Crystal  Space group  Case  Method  Remark  Result
NiIn2Bi2  I4mm  -  r2SCAN meta-GGA  -  mean density of states in a window of roughly ±0.2 eV centred on EF 0.530 states/eV per atom
CoNi3SiGe3  Pm  sheared by +2.25% between the [100] and [010] axes  DFT (PBE)  -  mean density of states in a window of roughly ±0.2 eV centred on EF 0.329 states/eV per atom; strain energy 2.559 meV atom⁻¹; σ_shear 2.793 GPa
vanadium disilicide  P6222  in the TaSi2 lattice  DFT-LDA  -  mean density of states in a window of roughly ±0.2 eV centred on EF 0.625 states/eV per atom
Ta2Hf2CN3  P-6m2  -  r2SCAN meta-GGA  -  mean density of states in a window of roughly ±0.2 eV centred on EF 0.323 states/eV per atom
rock-salt silicon carbide  Fm-3m  -  r2SCAN meta-GGA  -  mean density of states in a window of roughly ±0.2 eV centred on EF 0.103 states/eV per atom
In2AlP2Sb  I4mm  -  SCAN  -  mean density of states in a window of roughly ±0.2 eV centred on EF 0.316 states/eV per atom
LiRhGa2  Fm-3m  -  PW91  -  mean density of states in a window of roughly ±0.2 eV centred on EF 0.420 states/eV per atom; mean Fermi speed 7.725 10⁵ m/s
Pb2CGe  P3m1  -  DFT-LDA  doubtful  mean density of states in a window of roughly ±0.2 eV centred on EF 0.341 states/eV per atom; mean Fermi speed 4.352 10⁵ m/s
FeCoNi  P3m1  uniaxial strain ∥ [0001]: +3%, transverse dimensions constant  DFT (PBEsol)  -  mean density of states in a window of roughly ±0.2 eV centred on EF 1.208 states/eV per atom; mean Fermi speed 2.541 10⁵ m/s; spin polarization near EF -64.86 %; largest single-site spin moment (m_max) 2.413 μB; strain energy 10.56 meV atom⁻¹; axial stress under uniaxial loading (tensile positive) 10.86 GPa
Be2Ge  Fm-3m  under biaxial strain of +2.25% in the (110) plane, other dimensions fixed  DFT (PBEsol)  -  mean density of states in a window of roughly ±0.2 eV centred on EF 0.098 states/eV per atom; strain energy 9.004 meV atom⁻¹; mean in-plane stress (negative in compression) 4.992 GPa
PtPd2NiGe2  P-4m2  -  DFT (PBE)  -  mean density of states in a window of roughly ±0.2 eV centred on EF 0.178 states/eV per atom
cesium-I  -  -  AM05  -  mean density of states in a window of roughly ±0.2 eV centred on EF 1.290 states/eV per atom; mean Fermi speed 5.468 10⁵ m/s